Compound	Space group	Case	Functional	Result
ordered In0.5Al0.5S	No. 46	-	HSE06	a-axis length 6.863 Å; lattice parameter b 9.179 Å; c lattice constant 6.129 Å; density ρ 3.542 g/cm3; ⟨dNN⟩ 2.399 Å; shortest nearest-neighbor distance 2.225 Å
ordered Mo0.5W0.5ReS2Te2	No. 8	-	vdW-DF-cx	calculated bandgap 0.00 eV
TaTi3Pt2Al6	No. 156	-	PBEsol+SOC	density of states N(E) averaged over approximately EF ± 0.4 eV 0.809 states/eV per atom; largest local magnetic moment (spin contribution) 0.349 Bohr magnetons; maximum on-site orbital magnetic moment (absolute value) 0.010 Bohr magnetons
TmRe2	P63/mmc	Mn substituting for Re (6-fold site), 1 in 24	PET-OMat-S (machine-learned potential)	energy of substitution 0.39 eV